First-principles data

[r²SCAN+rVV10] Na6GeI8 (Fm-3m, No. 225): E_f = -1.2 eV/atom
[r2SCAN meta-GGA] KGdGe2O6 (C2/c): E_f = -2.4 eV/atom
[r2SCAN meta-GGA] HfTiSi2 (Pmc2_1, No. 26): E_f = -0.8 eV/atom
[r²SCAN+U] Ba3Fe2MoO9 (P-3m1, No. 164): E_f = -2.5 eV/atom
[r2SCAN meta-GGA] Pt9SnSb2 (P2/m, No. 10): E_f = -0.2 eV/atom
[r²SCAN+rVV10] Rb2InGaBr6 (Fm-3m, No. 225): E_f = -1.3 eV/atom
[r²SCAN+U] Cs2UF6 (Immm, No. 71): E_f = -3.6 eV/atom
[r2SCAN meta-GGA] La5Zn4 (C2/m, No. 12): E_f = -0.2 eV/atom